ordered AlP0.75Sb0.25 (Amm2) by r²SCAN+rVV10 (remark: doubtful: it includes the strain energy of another functional's geometry) -> ΔH_f -0.53 eV per atom